Simulation summary

HSE06 hybrid DFT gives BiPd6Ca (space group P4/mmm) an electronic DOS in a window of about ±0.4 eV centered on the Fermi energy of 0.270 states/eV per atom.
rVV10 gives a neutral missing Se atom (site 7 of 9) in Pt3Sn2SSe9 (space group P3m1) (45-atom cell, from the pure elements) an E_f of 0.94 eV.